Crystal	Space group	Case	Method	Lattice parameter a [angstrom]	b-axis lattice constant [angstrom]	c-axis lattice parameter [angstrom]	Density [g/cm3]	Average nearest-neighbor distance [angstrom]	min. La–1NN distance [angstrom]
La3B2C2N2	C2/m	-1% biaxial strain in the (100) plane	DFT-r2SCAN	13.04	3.768	6.613	5.776	1.803	2.581